Computed values

orthorhombic Ca2CuSb2 [No. 36] by r2SCAN+rVV10 => spectral reflectance R(λ) at 450 nm 38 %, spectral reflectance R(λ) at 550 nm 28 %, spectral reflectance R(λ) at 633 nm 22 %, spectral reflectance R(λ) at 650 nm 22 %
hexagonal Sr3GaN3 [No. 176] by DFT-r2SCAN => hydrostatic pressure coefficient of the energy gap 19.4 meV/GPa, calculated band gap volume deformation potential -1.31 eV, calculated hydrostatic deformation potential of the lowest direct gap (dE/d ln V) -1.35 eV, bulk modulus 67.2 GPa